Computed values

Formula	System	Functional	Remark	¹⁷O quadrupolar coupling constant C_Q [MHz]	Electric-field-gradient (EFG) asymmetry η
underdense amorphous InGaZnO4 of density 4.75 g/cm³	O atom (bonded to 2 Ga; to 2 Ga and 1 Zn without the defect; 1.91 Å from the defect) at interstitial H (charge +1; as a hydroxyl; nearest metals Ga at 2.5 Å, Ga at 2.7 Å, In at 2.8 Å, Ga at 3.3 Å and Ga at 3.9 Å)	r2SCAN meta-GGA	such values missed their lab check; a learned potential made the glass; includes a lasting rearrangement of the glass	-6.40	0.27